Calculated properties

zinc blende ZnO with Ca on 4.17% of the cation sites, stress-free, one quasi-random Zn46Ca2O48 cell by GGA-PBEsol (remark: not checked against measurements) => lattice constant a 4.571 Å
gaseous GeS, name: germanium monosulfide by ωB97X-D3(BJ) => zero-point energy 0.039 eV, harmonic wavenumber 624 cm-1
unimolecular decomposition of NbF5(g) to NbF4(g) and F(g) by r²SCAN-D4//ωB97X-D3(BJ) (remark: not checked against measurements) => bond dissociation energy at 0 K 5.52 eV
low-density amorphous structure of InGaZnO4 at 5.53 grams per cubic centimetre, O atom (bonded to 1 In and 3 Zn; 3.54 Å from the defect) at an O vacancy (charge +2; the missing O was bonded to 1 Ga and 2 Zn; nearest metals Zn at 2.2 Å, Ga at 2.3 Å, Zn at 2.5 Å, Zn at 3.1 Å and Ga at 3.7 Å) by r²SCAN (remark: not checked against measurements; a learned potential made the glass; without the cell's charged background, about 0.2 eV higher per unit of positive charge; with the core hole its sign may differ) => initial-state O 1s binding-energy shift (relative to its element's mean in the defect-free film) 0.34 eV, initial-state O 1s binding-energy shift (relative to the same atom without the defect) 0.21 eV
Si(100)(2×1) with 0.5 ML OH and 0.5 ML H paired on each dimer, with OH confined to one side of the row, C atom (in C4F5; bonded to 2 C, and to Si of the surface) of reacted hexafluorobutadiene (split into C4F5 (on Si) and F (on Si)), surface coverage 0.85 nm⁻² by r²SCAN ΔSCF on r²SCAN+rVV10 geometries (remark: not checked against measurements; other products may be lower) => core-level C 1s binding-energy shift (relative to C bonded to 2 C and F in gaseous C4F6) -4.78 eV, initial-state part of the C 1s shift (relative to C bonded to 2 C and F in gaseous C4F6) -2.61 eV, final-state (screening) part of the C 1s shift (relative to C bonded to 2 C and F in gaseous C4F6) -2.17 eV
gaseous MoClBr2⁺, triplet, cation of: dibromochloromolybdenum by ωB97X-D3(BJ) => Hirshfeld charge on the Mo atom 0.75 e, Hirshfeld charge on the Cl atom 0.06 e, least positive Hirshfeld charge on one Br atom 0.07 e, most positive Hirshfeld charge on one Br atom 0.12 e, Hirshfeld spin population on the Mo atom 1.81, Hirshfeld spin population on the Cl atom 0.01
surface step SiH3Cl(ads) → SiH2Cl(ads) + H(ads) on CsCl-structured RuSi(110) with mixed Ru/Si termination by optB88-vdW//rev-vdW-DF2 (remark: the same calculation in rev-vdW-DF2 missed its lab check; it probably has a faster way to split) => activation barrier from the adsorbed reactant 0.33 eV, energy of the transition state relative to the gas-phase reactant -1.16 eV
a single Cu adatom on one layer of pseudomorphic Cu on Mo(110) by GGA-PBEsol (remark: the same calculation in r2SCAN+rVV10 missed its lab check on metal adatoms; it's partly embedded in the top layer; the added element's arrangement is assumed) => adsorption energy from the free atom (negative if bound) -3.473 eV